compound  symmetry  case  lab value  method  remark  result
Heusler Co2GaMn  Fm-3m  under an applied pressure of 8 GPa  Co2GaMn (L21, Fm-3m) at ambient pressure: ordered moment = 3 μB (for Mn)  GGA-PBEsol  -  N(E) within ~0.2 eV of EF 0.508 states/eV per atom; mean carrier speed at the Fermi energy 2.063 10⁵ m/s; spin polarization near EF 80.79 %; largest on-site spin moment 2.603 μB; direction-averaged Drude plasma frequency 2.182 eV; ⟨ρλ⟩ (orientational average) 26.28 10⁻¹⁶ Ω m²
AuIn2Sb2  P-1  (001) plane strained biaxially by -0.75%  -  GGA-PBEsol  -  N(E) within ~0.2 eV of EF 0.398 states/eV per atom; E_strain 1.155 meV/atom; mean biaxial stress (tension positive) -0.940 GPa
MgSc2Ga2  P4/mbm  -  -  LDA  -  N(E) within ~0.2 eV of EF 0.730 states/eV per atom
GeSi7  R3  (0001) plane strained biaxially by -1.5%  -  GFN1-xTB (tight binding)  -  N(E) within ~0.2 eV of EF 0.141 states/eV per atom; E_strain 4.154 meV/atom; mean biaxial stress (tension positive) -2.138 GPa
As2Mg3P2Sb2  Cmm2  uniaxial strain ε = +0.5% along [010]  -  GGA-PBEsol  -  N(E) within ~0.2 eV of EF 0.252 states/eV per atom; E_strain 0.039 meV/atom; uniaxial stress (tension positive) 0.155 GPa
AgCoCu2  P2/m  -  -  GGA-PBE  -  N(E) within ~0.2 eV of EF 0.849 states/eV per atom; mean carrier speed at the Fermi energy 2.935 10⁵ m/s; spin polarization near EF -63.79 %; largest on-site spin moment 1.556 μB
Bi  Im-3m  -  -  MS2  -  N(E) within ~0.2 eV of EF 0.627 states/eV per atom; mean carrier speed at the Fermi energy 14.17 10⁵ m/s
Na2O4PtV  C2/m  fixed Na2NiVO4 cell  -  GGA-PBE  doubtful  N(E) within ~0.2 eV of EF 0.466 states/eV per atom
NiPdPtRu3  Pmm2  (001) plane strained biaxially by +2%  -  GGA-PBEsol  -  N(E) within ~0.2 eV of EF 1.588 states/eV per atom
TiNbN2  P4/mmm  -  -  LDA  -  N(E) within ~0.2 eV of EF 0.457 states/eV per atom
Mn3GaN  Pm-3m  -  ordered moment = 2.34 μB (cubic, for Mn, 4.2 K)  r²SCAN  -  N(E) within ~0.2 eV of EF 0.594 states/eV per atom; spin polarization near EF -44.12 %; largest on-site spin moment 2.989 μB
Ba2O6RuTi  Amm2  -  -  PBEsol+U  doubtful  N(E) within ~0.2 eV of EF 0.394 states/eV per atom; spin polarization near EF 7.71 %; largest on-site spin moment 0.176 μB